formula; symmetry; theory; remark; ΔH_f [eV per atom]
NaCa3Bi2H; Immm; r²SCAN; -; -0.91
Mg3Zn5O8; Pm; PBEsol; -; -1.94
LiSrHTa2O7; Ama2; LDA; doubtful: it includes the strain energy of another functional's geometry; -3.00
MgZrPd2; Fm-3m; HSE06; doubtful: it includes the strain energy of another functional's geometry; -0.81
Ba2ZnO3; C2/c; r2SCAN-L; doubtful: it includes the strain energy of another functional's geometry; -2.41
Cu2GaAsSe4; I-42m; PBEsol; -; -0.19
SiGeC2; Cm; PET-OMat-S (machine-learned potential); -; 0.06
YAgS2; P-42_1m; PBEsol; -; -1.40